1. a-InGaZnO4 cooled at a rate of 270 × 10¹² K/s, O atom (bonded to 1 In and 2 Ga at 1.78 to 2.11 Å), defect-free, melt-quenched sample 5: LAK on r2SCAN geometries (remark: such values missed their lab check; a learned potential made the glass) C_Q (e²qQ/h) of ¹⁷O 5.04 MHz
2. non-crystalline In–Ga–Zn oxide with [In]:[Ga]:[Zn] = 3:1:1, O atom (neighbours In at 2.14 Å (which has 6 O), In at 2.19 Å (6 O), In at 2.21 Å (6 O), In at 2.35 Å (5 O); 3.03 Å from the defect) at interstitial H (charge -1; as H on metal; nearest metals In at 1.7 Å, In at 2.1 Å, In at 3.1 Å, In at 3.5 Å and Ga at 4.0 Å): LAK on r2SCAN geometries (remark: such values missed their lab check; a learned potential made the glass; usually not the lowest form at this charge; includes a lasting rearrangement of the glass) C_Q (e²qQ/h) of ¹⁷O 2.21 MHz, quadrupolar asymmetry parameter η_Q 0.58